Compound & Symmetry & Theory & Result \\
\hline
Ba$_{2}$PdP & P2$_{1}$/m & r2SCAN+rVV10 & nearest neighbours (Pd–P) 2.51 Å; nearest neighbours (Ba–Pd) 3.06 Å \\
KMgUBr6 & P-31c & r2SCAN+U & nearest neighbours (Mg–Br) 2.70 Å; nearest neighbours (U–Br) 2.93 Å; nearest neighbours (K–Br) 3.30 Å \\
Sr$_{2}$LaGaO & P4/mmm & r2SCAN+rVV10 & nearest neighbours (Sr–O) 2.51 Å; nearest neighbours (La–O) 2.54 Å; nearest neighbours (La–Ga) 3.55 Å \\
SrPtRuO$_{6}$ & P312 & DFT (r2SCAN) & nearest neighbours (Ru–O) 1.93 Å; nearest neighbours (Pt–O) 1.98 Å; nearest neighbours (Sr–O) 2.53 Å \\
Hf$_{3}$PdAu$_{2}$Al$_{3}$ & P$\bar{6}$2m & DFT (r2SCAN) & nearest neighbours (Au–Al) 2.60 Å; nearest neighbours (Pd–Al) 2.62 Å; nearest neighbours (Hf–Pd) 2.81 Å \\
C$_{4}$H$_{2}$N$_{2}$O$_{2}$STl$_{2}$ & P2$_{1}$/c & r2SCAN+rVV10 & nearest neighbours (N–H) 1.03 Å; nearest neighbours (C–H) 1.08 Å; nearest neighbours (C–O) 1.26 Å; nearest neighbours (C–N) 1.32 Å; nearest neighbours (C–S) 1.73 Å; nearest neighbours (Tl–O) 2.76 Å \\
Sr$_{4}$RhAg$_{2}$ & C2/m & DFT (r2SCAN) & nearest neighbours (Ag–Ag) 2.89 Å; nearest neighbours (Sr–Rh) 2.92 Å \\
Sr$_{2}$MgGa$_{3}$ & Fmmm & DFT (r2SCAN) & nearest neighbours (Ga–Ga) 2.59 Å; nearest neighbours (Mg–Ga) 2.75 Å; nearest neighbours (Sr–Ga) 3.36 Å; nearest neighbours (Sr–Mg) 3.41 Å \\
Ni$_{3}$Zn & C2/m & DFT (r2SCAN) & nearest neighbours (Ni–Ni) 2.44 Å; nearest neighbours (Ni–Zn) 2.49 Å \\
Cs$_{4}$TlBi$_{3}$ & Pmm2 & r2SCAN+rVV10 & nearest neighbours (Bi–Bi) 3.04 Å; nearest neighbours (Tl–Bi) 3.06 Å; nearest neighbours (Cs–Bi) 3.93 Å; nearest neighbours (Cs–Tl) 3.97 Å \\
Zr$_{2}$CuAg & Pmma & DFT (r2SCAN) & nearest neighbours (Ag–Ag) 2.76 Å; nearest neighbours (Cu–Ag) 2.77 Å; nearest neighbours (Zr–Cu) 2.86 Å \\
KTl$_{3}$In$_{2}$I$_{6}$ & C2/m & r2SCAN+rVV10 & nearest neighbours (In–I) 3.45 Å; nearest neighbours (K–I) 3.46 Å; nearest neighbours (Tl–I) 3.48 Å \\